BaSrCo2Rh4In8 (No. 10)
functional: PET-OMat-S (machine-learned potential)
bulk modulus K: 60 GPa

Cr2NiZn (No. 123)
functional: PET-OMat-S (machine-learned potential)
bulk modulus K: 97 GPa

Pt2Ag3 (R-3m)
functional: SevenNet-l3i5 (machine-learned potential)
bulk modulus K: 143 GPa

Ti5CrN6 (No. 12)
functional: SevenNet-0 (machine-learned potential)
remark: not the ground state
bulk modulus K: 255 GPa

NpN2 (No. 225)
functional: HSE
remark: doubtful
bulk modulus K: 176 GPa

Ni2Au2Sn3 (No. 38)
functional: GGA-PBEsol
bulk modulus K: 100 GPa

B4P2AsSb (No. 156)
functional: GGA-PBEsol
bulk modulus K: 140 GPa

In3Ga2P2Bi3 (No. 160)
functional: PET-OMat-S (machine-learned potential)
bulk modulus K: 38 GPa

Hf6ZnBi2 (P-62m)
functional: GGA-PBEsol
bulk modulus K: 117 GPa

AgAl2Se4 (No. 111), in the unit cell of AgAl2Te4
functional: MACE-MPA-0 (machine-learned potential)
bulk modulus K: 17 GPa

MnRh2Pb4 (No. 123)
functional: GGA-PBEsol
remark: not the ground state
bulk modulus K: 90 GPa

BeFeSi (No. 107)
functional: SevenNet-l3i5+D3(BJ) (machine-learned potential)
bulk modulus K: 178 GPa